First-principles data

PbMgO2 (P4/nmm), -1.6% uniaxial strain along [001]; LAK; volume 18.7 Å³ per atom